hexagonal Mg<sub>2</sub>Co in P6<sub>2</sub>22 / WC / total magnetic moment per atom: 0.33 Bohr magnetons per atom
tetragonal TaWCo<sub>6</sub> in P4/mmm, uniaxial strain ∥ [110]: -2.4% / PBE / volume per atom: 11.7 Å³/atom
trigonal In<sub>2</sub>SeS in P-3m1 / PBE+D3(BJ) / direction-averaged hole mass m<sub>h</sub> (harmonic mean): 0.187 m_e
Li2CuSb in F-43m, +2% biaxial strain in the (001) plane / HSE06 / calculated direct band gap: 1.919 eV
NbMoO5 in Amm2, +2% biaxial strain in the (010) plane / PBEsol / N(E) within ~0.2 eV of E<sub>F</sub>: 0.334 states/eV per atom / mean in-plane normal stress in the tension-positive convention: 7.337 GPa / spin polarization near E<sub>F</sub>: 2.44 %
orthorhombic GeSiO<sub>4</sub> in Cmmm / HSE06@PBE / calculated E<sub>g</sub>: 5.04 eV
trigonal Na<sub>2</sub>AgI<sub>3</sub> in P-3m1 / MACE-MPA-0 (machine-learned potential) / ΔH<sub>f</sub>: -1.03 eV atom⁻¹
Mg2MnCo in P63cm / PBE / ΔH<sub>f</sub>: 0.17 eV atom⁻¹
monoclinic Mo<sub>4</sub>SSe<sub>7</sub> in Pm, biaxial ε<sub>∥</sub> = -1.5%, (001) plane / PBE+D3(BJ) / direction-averaged hole mass m<sub>h</sub> (harmonic mean): 1.050 m_e
tetragonal Na<sub>2</sub>BaNBr in P4/mmm, +3% (110) biaxial strain, out-of-plane dimension fixed / PBEsol / average nearest-neighbor distance ⟨d<sub>NN</sub>⟩: 2.689 Å / shortest Ba–neighbor distance in the first coordination shell: 2.775 Å / longest Ba–X distance (X = first-shell neighbor): 2.775 Å
orthorhombic Co<sub>2</sub>Pt<sub>3</sub>PdSi<sub>3</sub> in Amm2 / PBEsol / unit cell dimension a: 3.482 Å / unit-cell edge length b: 11.08 Å / unit-cell edge length c: 6.260 Å / calculated density: 12.29 g/cm^3 / average nearest-neighbor distance ⟨d<sub>NN</sub>⟩: 2.377 Å
rhombohedral ZrTaC<sub>2</sub> in R-3m, uniaxial [0001] strain of +2.4%, laterally clamped / PET-OMat-S (machine-learned potential) / strain energy: 10.06 meV atom⁻¹ / uniaxial stress σ (positive in tension): 10.85 GPa
rhombohedral Zn<sub>2</sub>SSe in R3m / r²SCAN (remark: doubtful: it includes the strain energy of another functional's geometry) / relative total energy (P63mc phase taken as zero): -1.70 meV atom⁻¹
Zr2Ni8AgGa in R3m, -3% biaxial strain in the (0001) plane, other dimensions held / PBE / calculated E<sub>g</sub>: 0.00 eV
Zr8Al4CN3 in P-3m1 / r²SCAN / calculated density: 5.561 g/cm^3 / average nearest-neighbor distance ⟨d<sub>NN</sub>⟩: 2.452 Å / unit cell dimension a: 3.267 Å / unit-cell edge length c: 28.80 Å / average of the 3 shortest interatomic distances from the Zr site: 2.275 Å
SiGe in Pmma, -2% biaxial strain in the (010) plane / PBEsol / volume per atom: 20.8 Å³/atom